DFT results

interstitial H near the orthorhombic Hf₀.₅Zr₀.₅O₂(100)/amorphous SiO₂ interface, within amorphous SiO₂, 1.8 Å off interface 1, attached to 1 O in charge state q = +1, to 1 Si in charge state q = -1 | HSE06 (remark: one site in one model; a metastable level; the H stays a proton, with its electrons on the stack's own atoms; this method missed its lab check; includes rebonding) | vertical level above valence band of orthorhombic Hf0.5Zr0.5O2 (charge 0 to +1) 3.02 eV | relaxation energy after the vertical transition (charge 0 to +1) 2.03 eV | mass-weighted displacement ΔQ between the charge states (+1/0) 7.6 amu^½ Å